DFT results

crystal, symmetry, system, method, mean distance to the nearest neighbour [Å], mean distance from the Ca site to its 12 nearest neighbours [Å]
ordered Ba₀.₅Ca₀.₅ZrO₃, Amm2, on the lattice of BaSrZr2O6, DFT-PBEsol, 2.149, 2.913